crystal	space group	case	method	result
Ga3 P2 Sb1	Cm	-	DFT-PBEsol	formation energy -0.25 eV atom⁻¹
Cs2 Hg1 Se2	I4/mmm	-	G0W0+BSE	binding energy of the lowest Q = 0 exciton 0.830 eV; n_BSE(589 nm) 1.994
Hg3ZnSTe3	R3m	+2.4% biaxial strain in the (11-20) plane, other dimensions held	DFT-HSE06	calculated electronic band gap 0.37 eV
Ag1 K1 O2	Pmmm	-	SevenNet-l3i5+D3(BJ) (machine-learned potential)	lowest zone-center optical phonon frequency (negative if imaginary) 77.13 1/cm
ordered Sr0.75Ca0.25Cl2	I4/mmm	-	DFT-PBEsol	B0 39 GPa
Al1 La1 Li2 O4	I-42m	+2.4% biaxial strain parallel to (110), zero out-of-plane strain	MACE-MPA-0 (machine-learned potential)	total energy per atom referenced to zero strain 9.190 meV atom⁻¹; average in-plane stress (σxx + σyy)/2 (tensile > 0) 4.954 GPa
ordered PbSe0.5Te0.5	Pmm2	-	PET-MAD-S 1.6 (machine-learned potential)	cell volume per atom 33.1 A^3/atom
Pd2 Ti1	I4/mmm	+3% strain applied along the [100] axis	DFT-HSE06	lowest zone-center optical phonon frequency (negative if imaginary) 134.8 1/cm